Calculated properties

* gas-phase reaction HfCpCl3 + Si(OH)3(Si(OH)3) → Hf(Si(OH)3)CpCl2 + SiCl(OH)3, second reactant: a molecular model of an oxygen vacancy, which is an Si-Si bond; surface modeled: silica: transition-state theory with Eckart tunneling on r²SCAN-D4//ωB97X-D3(BJ) (remark: not checked against measurements; another of the model's groups binds in the highest saddle, which may lie too low; a far lower saddle may exist) log10 of the rate constant in cm³ molecule⁻¹ s⁻¹ (100 °C, high-pressure limit) -25.4, log10 of the rate constant in cm³ molecule⁻¹ s⁻¹ (200 °C, high-pressure limit) -24.0, log10 of the rate constant in cm³ molecule⁻¹ s⁻¹ (300 °C, high-pressure limit) -23.1, log10 of the rate constant in cm³ molecule⁻¹ s⁻¹ (400 °C, high-pressure limit) -22.5
* aqueous cleavage of the Si-Si bond of SiH2(OH)-SiH2BH3⁻ (a cluster model of boron-doped silicon) by OH⁻, explicit solvation by 3 further H2O, 1 mol dm⁻³ etchant, by an associative mechanism: DLPNO-CCSD(T)/CBS//B3LYP-D4 plus ωB97M-V/SMD solvation (remark: this method missed its lab check; the change with temperature is unreliable; continuum solvation is poor at so high a charge; B3LYP-D4 and ωB97M-V disagree, so the saddle may be misplaced) log10 of the Eyring rate per bond in s⁻¹ (80 °C, 1 mol/L of etchant) -2.9
* elementary step CH2C(CH2)CH2O* + O* → CH2C(CH)CH2O* + OH* on Ru(10-15): r²SCAN+rVV10//rev-vdW-DF2 (remark: not checked against measurements) reaction energy (each species adsorbed separately) 0.28 eV
* ScF3(100) surface at its five-coordinated site, ligand transfer F* + HCl → Cl* + HF, which hands Cl to a top Sc atom (originally bonded to 5 F), surface unit cell of 1.62 nm²: r²SCAN+rVV10 (remark: the saddle covers only a later part of the step; the saddle may be that of another motion) Bader charge of the reacting F atom at the transition state -0.73 e, Bader charge of the reacting H atom at the transition state 0.75 e, Bader charge of the reacting Cl atom at the transition state -0.69 e
* the gas-phase dissociation AuBr3⁻ → AuBr2⁻ + Br: ωB97M-V//ωB97X-D3(BJ) (remark: not checked against measurements) dissociation energy at 0 K 0.93 eV
* fourth transition state in the aqueous cleavage of the Si-N bond of Si(NH2)2F-NHSiH3 (a cluster model of silicon nitride) by water, 3 further explicit waters, in pure water, associative path; at this point: H transfer: B3LYP-D4/C-PCM Si-N distance (bond to the leaving group) 1.982 Å, magnitude of the imaginary frequency 770 cm-1
* clean Cu(110) surface after uptake of 5.6 F atoms/nm², surface unit cell of 0.72 nm²: RPBE//r²SCAN+rVV10 (remark: r2SCAN+rVV10 missed its lab check on level shifts) work function 6.17 eV, change in work function from the unmodified surface 1.87 eV
* Hf0.5Zr0.5O2 in the monoclinic P21/c phase with cation-site fractions of 6.25% La and 3.12% Ge and a compensating O-site vacancy fraction of 1.56%, σ = 0, single SQS configuration, Zr15Hf14La2GeO63: r²SCAN+rVV10 (remark: not checked against measurements) energy relative to the polar Pca21 phase -16.9 meV per formula unit
* diamond (C), native carbon interstitial adjacent to a native carbon interstitial, charge -1, spin 1/2, about C1 symmetry, nucleus: C with 3 C at 1.28 to 1.41 Å, part of the defect, 2.36 Å from the atom with the most spin: r²SCAN on HSE06 geometries (remark: in a test radical the isotropic part was over 25% off the all-electron value) isotropic ¹³C hyperfine coupling a 2.08 MHz, axial ¹³C hyperfine coupling b (A∥ = a + 2b) 0.71 MHz
* the gas-phase dissociation SiOCl(OH) → SiOCl + OH: CCSD(T)//ωB97X-D3(BJ) (remark: not checked against measurements) bond dissociation energy at 0 K 5.28 eV
* gaseous Fe(CO)4(OH2), name: aquatetracarbonyliron: ωB97M-V//ωB97X-D3(BJ) Fe 3d share of the extra electron's orbital in the fragmented anion 52 %, C 2p share of the extra electron's orbital in the fragmented anion 25 %, O 2p share of the extra electron's orbital in the fragmented anion 16 %, root-mean-square radius of the extra electron's orbital in the fragmented anion 1.6 Å
* wurtzite Al0.75Sc0.25N with Ga on 16.7% of the cation sites, (0001) film at -1% biaxial strain, one quasi-random Al28Sc12Ga8N48 cell: DFT-LDA (remark: not checked against measurements) static permittivity perpendicular to c (at fixed strain) 9.56, static permittivity along c (at fixed strain) 11.91
* reaction Hf(N(CH3)2)N* → HfN* + N(CH3)2* on Hf/N-terminated HfN(100): optB88-vdW//rev-vdW-DF2 (remark: this method puts whole depositions too far uphill; the program warned about an electronic state) reaction energy (each species adsorbed separately) 0.58 eV
* a-WO3 with 4.1 OH/nm² (W native oxide model), reaction O-H* + Hf(NMe2)4 → O-Hf(NMe2)3* + HNMe2 (with further changes of bonds; Hf(NMe2)4 = tetrakis(dimethylamido)hafnium), at a gas pressure of 10 Pa, in a 1.46 nm² simulation cell: transition-state theory on HSE06-D3(BJ)//r²SCAN+rVV10 (remark: r2SCAN+rVV10 missed its lab check on sticking probabilities; an upper limit; from a constrained structure, not a true saddle; one patch of a glass that a learned potential made; with estimated vibrations) log10 of the rate constant of the reaction from the adsorbed state in s⁻¹ (250 °C) 6.7
* hydroxylated monoclinic HfO2(001), with 7.6 bridging OH per nm², reaction O-H* + AlMe2(OiPr) → O-AlMe(OiPr)* + CH4 (first ligand exchange), 1.06 nm² surface cell: RPBE//r²SCAN+rVV10 (remark: not checked against measurements) adsorption energy before reaction (negative if bound) -0.73 eV, reaction energy (from the separated reactants to the separated products) -1.35 eV, reaction energy (from the separated reactants to the separated products, at the best site found) -2.67 eV, reaction energy (from the separated reactants to the adsorbed products, before desorption) -1.27 eV, desorption energy of the gaseous product -0.08 eV
* monoclinic ZrO2 (space group P21/c), Os on Zr's site, net spin 3 μB at charge +1 and 2 μB at charge 0: DD-r²SCAN (remark: the host also self-traps holes; such values missed their lab check) emission width at 0 K (hole capture at charge 0) 0.54 eV
* reduced-density amorphous InGaZnO4 (ρ = 5.53 g cm⁻³), Zn atom (bonded to 3 O and 1 H; to 4 O without the defect; 1.76 Å from the defect) at an O vacancy holding two H (charge 0; as two H on metals; the missing O was bonded to 1 In and 2 Ga; nearest metals Ga at 1.6 Å, In at 2.2 Å, Ga at 2.5 Å, Zn at 2.9 Å and Ga at 3.6 Å): LAK on r²SCAN geometries (remark: such values missed their lab check; a learned potential made the glass; the sign means little, as η is near 1) quadrupole coupling C_Q of ⁶⁷Zn 12.9 MHz
* HCl adsorbed on Mo(321): r²SCAN+rVV10//rev-vdW-DF2 (remark: the same calculation in rev-vdW-DF2 missed its lab check on binding energies; some starts fell apart, so it may be short-lived) harmonic free energy of adsorption at 10 Pa (200 °C) 0.49 eV, harmonic free energy of adsorption at 10 Pa (300 °C) 0.70 eV, harmonic free energy of adsorption at 10 Pa (400 °C) 0.90 eV
* low-cristobalite SiO2 (101) facet terminated by single silanols at 4.9/nm², C atom (bonded to H, 2 C and Mg; one of 7 alike) of intact adsorbed MgCp2, θ = 0.61 nm⁻²: r²SCAN+rVV10 (remark: partly dissociated, with a bond stretched by over 18%) bond length C-H 1.08 Å, shortest bond length C-C 1.41 Å, longest bond length C-C 1.42 Å, bond length C-Mg 2.36 Å, height above the adsorbate-free surface's top heavy atom 2.0 Å
* the aqueous cleavage of the Si-O bond of Si(OSiH3)2(NH2)-OSiH3 (a cluster model of silicon oxynitride) by HF2⁻, 3 further explicit waters, etchant at 1 mol/L, an alternative to the lowest path found, associative path: PBE0-D3(BJ)/SMD//B3LYP-D4 (remark: this method missed its lab check) Gibbs energy barrier at 25 °C (largest rise from the reactants or any minimum reached first) 69.1 kJ/mol
* D022 HfGa3 (space group I4/mmm): r²SCAN + Boltzmann transport (remark: this method missed its lab check) phonon-limited resistivity at 673 K (along a) 26.1 μΩ cm, phonon-limited resistivity at 673 K (along c) 28.9 μΩ cm, phonon-limited resistivity at 673 K (averaged over directions) 27.0 μΩ cm
* a-In–Ga–Zn–O with cation ratio In:Ga:Zn = 5:1:3, O atom (bonded to 2 In, 1 Ga and 1 Zn; 3.98 Å from the defect) at interstitial H (charge -1; as a hydroxyl; nearest metals Zn at 2.3 Å, Zn at 2.6 Å, Zn at 2.6 Å, In at 2.7 Å and Ga at 3.0 Å): r2SCAN meta-GGA (remark: not checked against measurements; a learned potential made the glass; it may ionize in a larger cell; metals trap two of the electrons, and in HSE06 such forms are almost never as stable as charge +1; without the cell's charged background, about 0.2 eV higher per unit of positive charge; with the core hole its sign may differ) initial-state O 1s binding-energy shift (relative to its element's mean in the defect-free film) 0.81 eV, initial-state O 1s binding-energy shift (relative to the same atom without the defect) 0.35 eV
* reactant complex of the gas-phase abstraction Ni(tmeda)Cl2 + H → Ni(tmeda)Cl + HCl, doublet; tmeda: tetramethylethylenediamine: PBE0-D3(BJ)//ωB97X-D3(BJ) (remark: not checked against measurements) enthalpy at 298 K relative to the separated reactants -98.0 kJ/mol
* the gas-phase reaction SnI4 + H2S → SnI3(SH) + HI: transition-state theory on ωB97M(2)//PBE0-D3(BJ) (remark: not checked against measurements; the barrier from the reactants' complex may be much higher) log10 of the rate per molecule in s⁻¹ under 100 Pa of the co-reactant (200 °C) -9.0, log10 of the rate per molecule in s⁻¹ under 100 Pa of the co-reactant (300 °C) -6.8, log10 of the rate per molecule in s⁻¹ under 100 Pa of the co-reactant (400 °C) -5.3
* α-Ti (space group P6_3/mmc, #194), diffusion of the Ru_{Ti}-V_{Ti} complex, path: the lowest for long-range travel: DFT (PBEsol) (remark: a rival form or path lies close; this method missed its lab check) lowest principal value of the saddle's elastic dipole less the ground state's orientation average (positive if it expands the crystal) -3.5 eV, middle principal value of the saddle's elastic dipole less the ground state's orientation average (positive if it expands the crystal) 0.5 eV, highest principal value of the saddle's elastic dipole less the ground state's orientation average (positive if it expands the crystal) 3.5 eV
* a-In–Ga–Zn–O with cation ratio In:Ga:Zn = 2:1:1, O atom (bonded to 1 In, 1 Ga and 1 Zn at 1.84 to 2.05 Å), quenched structure 3, no defects: LAK on r²SCAN geometries (remark: such values missed their lab check; a learned potential made the glass) quadrupole coupling C_Q of ¹⁷O 4.15 MHz
* Mg + K system (two neutral atoms in free space), pair energy minus the sum of the isolated-atom energies, lowest state found: scalar-relativistic Hartree-Fock (remark: not checked against measurements) interaction energy (2.6 Å apart) 1.478 eV, interaction energy (2.8 Å apart) 0.971 eV, interaction energy (3 Å apart) 0.620 eV, interaction energy (3.25 Å apart) 0.342 eV, interaction energy (3.5 Å apart) 0.183 eV
* a 5-atom Au cluster on Rh(111), unreacted with the surface: DFT (PBEsol) (remark: the same calculation in r2SCAN+rVV10 missed its lab check; a larger cell may hold a lower, longer shape) energy of the heaped or upright form less the flat-lying form 0.60 eV
* zinc-blende AlAs (space group F-43m), P on Al's site, neutral: r²SCAN + T-matrix and Boltzmann transport (remark: this method missed its lab check) threshold defect concentration (lowering the lattice thermal conductivity at 300 K by 10%) 1.3e+18 cm⁻³, threshold defect concentration (lowering the lattice thermal conductivity at 300 K by 50%) 2.3e+19 cm⁻³
* ordered Ge0.25Si0.75 (space group P-4m2, #115), substitutional tungsten impurity at the silicon site, chemically ordered alloy, 1c lattice site, 4-fold coordinated by Si at an average of 2.36 Å, atoms exchanged with the pure elemental phases: HSE06 hybrid DFT (remark: a hybrid suits this metal reservoir poorly; not checked against measurements) formation energy with Fermi level in mid gap 3.73 eV, most stable charge with Fermi level in mid gap 0.00 e, formation energy with Fermi level at valence band top (charge 0) 3.73 eV, formation energy with Fermi level at valence band top (charge -1) 4.58 eV
* SnF4 (001) surface, reaction Sn* + 4 F* + 3 SiCl4(g) → Sn vacancy + SnFCl3(g) + 3 SiFCl3(g) at a top Sn atom (originally bonded to 6 F), surface unit cell of 1.65 nm²: ωB97M-V//r²SCAN+rVV10 (remark: r2SCAN+rVV10 missed its lab check on which materials etch) overall reaction energy per atom removed 1.51 eV
* bare rutile SnO2(110), ordered monolayer of the phosphonic acid C18H39O3P (R-PO(OH)2 → RPO3H* + H*, R = octadecyl, H* on a surface anion), packing density 3.11 molecules/nm², 2 per supercell: r²SCAN+rVV10 on rev-vdW-DF2 geometries (remark: this kind of calculation missed its lab check; sensitive to the slab's thickness; such changes were mostly too negative; a proton has passed between the heads, so the equation gives their average form) change in work function on coating (the step in the vacuum level, with no band bending) -1.54 eV